First-principles data

1. NiAs-type vanadium phosphide: DFT-r2SCAN energy of formation -0.92 eV per atom [experiment: formation enthalpy -255.2 kJ/mol (298 K)]
2. Al₂Cu₅Mg (space group P4/mmm): DFT-r2SCAN field gradient Vzz (Mg) -0.29 ×10²¹ V/m², field gradient's asymmetry (Mg) 0.00, quadrupole coupling size (Mg) 1.42 MHz, highest NQR line (Mg) 0.426 MHz
3. AgIr₅La₈ (space group I4̄), 193Ir Mössbauer spectrum: DFT-r2SCAN mean isomer shift against Ir metal 2.90 mm/s
4. SnHfFe₂ (space group Fm3̄m): DFT-r2SCAN volume 15.6 Å³ per atom
5. Ca₄AsAt₅ (space group C2/m): r2SCAN+rVV10 electrons per atom (filled shells, As 4s) 1.8, band centre from the valence band top (filled shells, As 4s) -8.87 eV, electrons per atom (filled shells, As 4p) 5.0, band centre from the valence band top (filled shells, As 4p) -0.61 eV, electrons per atom (filled shells, At 6p) 5.7, band centre from the valence band top (filled shells, At 6p) -2.23 eV
6. Mg₃YLa₂ (space group P4/mmm): DFT-r2SCAN energy of formation -0.11 eV per atom
7. NpKCsS₃ (space group C2/c): r2SCAN+rVV10 mean electron mass 9.40 electron masses
8. NdPt2Ge2 (space group P4/nmm): DFT-r2SCAN states at the Fermi level 0.49 per eV per atom
9. gadolinium monotelluride (space group Fm3̄m): r2SCAN+rVV10 elastic constant (C11) 171 GPa, elastic constant (C12) 12.6 GPa, elastic constant (C44) 8.7 GPa
10. Y₆SiAs₂S₃ (space group C2/m): DFT-r2SCAN colour CIELAB (L*) 59, colour CIELAB (a*) 2, colour CIELAB (b*) -3, colour CIELAB (C*) 3
11. FrAgPS3 (space group C2/m): DFT-HSE06 computed least direct gap 3.08 eV, computed band gap with spin-orbit coupling 3.08 eV, computed least direct gap with spin-orbit coupling 3.08 eV
12. Al₉Mg₂Sr (space group R3̄m): DFT-r2SCAN interband ε2 (3 eV) 12, interband ε2 (5 eV) 2.4
13. Rb2AgAuBr6 (space group I4/mmm): r2SCAN+rVV10 volume 31.9 Å³ per atom
14. K2MnSnF6 (space group R-3): r2SCAN+U distance to the next valence band of its spin 0.30 eV
15. SrHo2O4 (space group Pnma): DFT-HSE06 (remark: 4f levels left out) computed least direct gap 5.28 eV
16. PbK₄F₆ (space group R3̄c): r2SCAN shifted to the HSE06 gap refractive index at long wavelengths 1.52, electronic permittivity 2.30, refractive index at 589 nm 1.53, birefringence at long wavelengths 0.010, birefringence at 589 nm 0.010, Abbe number 43